DFT results

W diffusion in bulk fcc Rh; PBEsol (remark: the same calculation in r2SCAN missed its lab check); energy of the substitutional W above the most stable state of W there 0.00 eV; energy of the pair of substitutional W and a vacancy on Rh sites above the most stable state of W there 1.96 eV